Computed values

At the rev-vdW-DF2 level, HgI4Zn (space group P-4m2) shows a crystal density of 5.59 g/cm^3 and an E_hull (compound itself excluded from the hull) of 6 meV/atom. At the r2SCAN level, neodymium hexaboride (space group Pm-3m) shows a crystal density of 4.94 g/cm^3, an E_hull (compound itself excluded from the hull) of -94 meV/atom and a DOS at the Fermi level of 0.11 per eV per atom. In experiments on it, the density is 4.93 g/cm³. According to LDA, GaPd2Sb (space group P-6m2) has a crystal density of 9.41 g/cm^3 and a DOS at the Fermi level of 0.45 per eV per atom. According to r2SCAN, Cu3KS2 (space group C2/m) has a crystal density of 4.58 g/cm^3, an E_hull (compound itself excluded from the hull) of 23 meV/atom and a cohesive energy per atom of 3.65 eV atom⁻¹. When it is measured, the density is 4.46 g/cm³ (CsAg3S2 type, X-ray density, X-ray diffraction). According to r²SCAN+rVV10, Ru2Ta3V (space group Cmmm) has a crystal density of 14.27 g/cm^3, an E_hull (compound itself excluded from the hull) of -63 meV/atom, a cohesive energy per atom of 7.62 eV atom⁻¹ and a DOS at the Fermi level of 0.37 per eV per atom. At the r2SCAN level, AsNdNi (space group P6_3/mmc) shows a crystal density of 7.87 g/cm^3, an E_hull (compound itself excluded from the hull) of 40 meV/atom and a DOS at the Fermi level of 0.44 per eV per atom. At the r2SCAN level, IrLu2Pd (space group Amm2) shows a crystal density of 13.28 g/cm^3, an E_hull (compound itself excluded from the hull) of 101 meV/atom, a cohesive energy per atom of 5.90 eV atom⁻¹ and a DOS at the Fermi level of 0.58 per eV per atom. According to r2SCAN, Sr2PdTl (space group Amm2) has a crystal density of 6.31 g/cm^3, a cohesive energy per atom of 2.95 eV atom⁻¹ and a DOS at the Fermi level of 0.603 per eV per atom. According to PBE, AlCoO8V2 (space group Pm) has a crystal density of 4.15 g/cm^3, an E_hull (compound itself excluded from the hull) of 122 meV/atom, a cohesive energy per atom of 5.77 eV atom⁻¹ and a DOS at the Fermi level of 0.07 per eV per atom. According to r²SCAN+rVV10, KP2SbSe6 (space group P2_1) has a crystal density of 4.29 g/cm^3, an E_hull (compound itself excluded from the hull) of 5 meV/atom and a cohesive energy per atom of 3.14 eV atom⁻¹. According to r2SCAN, Na2Nb4O11 (space group Cm) has a crystal density of 4.43 g/cm^3, an E_hull (compound itself excluded from the hull) of 32 meV/atom and a cohesive energy per atom of 6.26 eV atom⁻¹. Measurements on Na2Nb4O11 (C2/c) find a density of 4.75 g/cm³ (directly measured density). According to r2SCAN, Dy3Al3O8(CO3) (space group P63/mcm) (no spin) has a crystal density of 6.54 g/cm^3.